AgZnGaS₃(110) surface (space group I4̄2d, No. 122) by DFT-r2SCAN → ionization potential 6.21 eV
SrCd3O4 (space group Cmmm), (201) surface by DFT-r2SCAN → ionization potential 4.51 eV
K2HfF6 (space group C2/c), (021) surface by r²SCAN+rVV10 → ionization potential 7.81 eV
MgHfO₃(112̄0) surface (space group R3c, No. 161) by r²SCAN+rVV10 → ionization potential 6.84 eV
AgScSe₂(101̄2) surface (space group P3̄m1, No. 164) by DFT-r2SCAN → ionization potential 5.72 eV
Ag2CdSiSe2S2 (space group C2), (100) surface by DFT-r2SCAN → ionization potential 5.16 eV
BaGa₂I₆(101) surface (space group P4₂/m, No. 84) by r²SCAN+rVV10 → ionization potential 6.43 eV
FeIn(BO₃)₂(101̄4) surface (space group R3̄, No. 148) by r²SCAN+U → ionization potential 7.07 eV
BiSb₃S₆(001) surface (space group P2₁/m, No. 11) by r²SCAN+rVV10 → ionization potential 6.09 eV
ZnGeF₆(011̄2) surface (space group R3̄, No. 148) by DFT-r2SCAN → ionization potential 10.33 eV
In2TeS2 (space group Cc), (010) surface by r²SCAN+rVV10 → ionization potential 5.82 eV
Cd2SeS (space group P-4m2), (112) surface by DFT-r2SCAN → ionization potential 6.08 eV
CdSiP2 (space group I-42d), (110) surface by r²SCAN+rVV10 → ionization potential 5.75 eV
SbS(010) surface (space group P2₁/c, No. 14) by r²SCAN+rVV10 → ionization potential 5.45 eV
AgCd2AlO4 (space group I-42m), (101) surface by DFT-r2SCAN → ionization potential 5.85 eV
scheelite-type PbMoO₄(101) surface by DFT-r2SCAN → ionization potential 6.20 eV
BiCuO₂(001) surface (space group P2₁/m, No. 11) by r²SCAN+rVV10 → ionization potential 4.39 eV
NaMnGe2O6 (space group C2/c), (110) surface by r²SCAN+U → ionization potential 6.22 eV
chalcopyrite MgGeAs₂(110) surface by DFT-r2SCAN → ionization potential 5.44 eV
Aurivillius-phase SrBi2Ta2O9 (space group Cmc21), (100) surface by DFT-r2SCAN → ionization potential 7.67 eV
CuIn₃P₂S₂(001) surface (space group P4̄m2, No. 115) by r²SCAN+rVV10 → ionization potential 6.29 eV
DyBi₂O₄Cl(001) surface (space group P4/mmm, No. 123) by DFT-r2SCAN (remark: 4f levels left out) → ionization potential 6.89 eV
SnSb4Se8 (space group F-43m), (100) surface by r²SCAN+rVV10 → ionization potential 5.16 eV
Sc₂SeS₂(131) surface (space group C2/m, No. 12) by DFT-r2SCAN → ionization potential 5.78 eV